DFT results

With PBEsol, we obtain for the band of the antisymmetric Rh-O stretch of O bonded to three Rh (2 modes per cell) at the reacting site after the step OMe* → O* + CH3* (earlier: OMe is adsorbed alone) on bare Rh(111) (1.0 nm² cell) (remark: such values missed their lab check in r2SCAN+rVV10; the product may have lower forms) an intensity-weighted harmonic frequency ΣI_iω_i/ΣI_i of 380 cm⁻¹.

With r2SCAN, we obtain for Li diffusion by exchange with a vacancy in molybdenum monocarbide (space group P-6m2, No. 187) (substitutional on the Mo site, paired with V_Mo) (remark: this method missed its lab check) an activation energy of diffusion at a fixed vacancy concentration of 1.93 eV.

With r2SCAN+rVV10, we obtain for a freestanding (-111)-oriented monoclinic HfO2 (P21/c) thin film with a thickness of 6 cation layers (unpassivated, 44 Å² cell containing 2 Al_Hf and 1 oxygen vacancy, dopants in the second cation layer from the surface) (remark: not checked against measurements; includes a move of the O vacancy to the surface) a mean Al ECoN of 4.9 and a minimum Al–oxygen vacancy separation of 4.64 Å.

Calculations on polar orthorhombic ZrO2 (space group 29) with cation-site Eu at 6.25% and compensating O vacancies on 1.56% of the O sublattice (stress-free, one SQS (Zr30Eu2O63), homogeneous switching, polar layers become spacers and spacers become polar) with r2SCAN+rVV10 (remark: not checked against measurements) yield an energy barrier to polarisation reversal, ΔE_b of 19.7 meV per formula unit, an energy of the switched state relative to the initial state, with the dopant sites unchanged of 5.7 meV per formula unit and a P_sp (half the switching charge along c) of 47.3 μC/cm².